Computed values

DFT (r2SCAN) gives substitutional Lu on the Hf site in m-hafnia (charge -1) (remark: such values missed their lab check, which had only other elements; the frozen core may make Hf's shifts 10 to 20% too large) an initial-state ΔBE(Hf 4f) vs. defect-free crystal (single atom at r = 3.3 Å from defect center) of -0.30 eV, a mean Hf 4f BE shift vs. defect-free bulk in the initial-state approximation (2 atoms 3.4 Å from the defect centre, lower-valued of 2 groups at this distance) of -0.28 eV, an average initial-state Hf 4f core-level shift (CLS, binding-energy scale) from pristine bulk for 3 atoms in the shell 3.4 Å from the defect center, higher in value of the shell's 2 environments of -0.21 eV and an initial-state ΔBE(Hf 4f) vs. defect-free crystal (single atom at r = 3.5 Å from defect center) of -0.21 eV.